Calculations on the elementary step SiCl2OCH(CH2N(CH3)2)(CH3)* → dmap* + SiCl2* on NiSi(111) with Ni/Si termination (dmap: 1-dimethylamino-2-propoxide) with harmonic transition-state theory on RPBE//rev-vdW-DF2 yield a log10 kf(200 °C) in s⁻¹ of 7.3, a log10 kf(300 °C) in s⁻¹ of 8.2, a log10 kf(400 °C) in s⁻¹ of 8.8 and a log10 of the site-normalized backward rate constant in s⁻¹ at unit coverages, 300 °C of 3.4. Calculations on AlCl2I* → AlCl2* + I* on Al/Ir-terminated IrAl(110) with harmonic transition-state theory on optB88-vdW//rev-vdW-DF2 (remark: the same calculation in rev-vdW-DF2 missed its lab check on barriers) yield a log10 kf(200 °C) in s⁻¹ of 12.1, a log10 kf(300 °C) in s⁻¹ of 12.2, a log10 kf(400 °C) in s⁻¹ of 12.2, a log10 of the site-normalized backward rate constant in s⁻¹ at unit coverages, 300 °C of 9.9 and a log₁₀ of the surface reaction probability per collision from the gas phase at 300 °C of 0.0.